| crystal | case | theory | remark | ΔETS (vs. separated reactants) [eV] |
|---|---|---|---|---|
| O-terminated TiN(111) with 1 ML O on the sites of the next N layer and H on 1/3 of the O atoms | reaction O-H* + MoCl5 → O-MoCl4* + HCl, 0.93 nm² cell | optB88-vdW//r²SCAN+rVV10 | r2SCAN+rVV10 missed its lab check on barriers; the saddle may be that of another motion | -1.04 |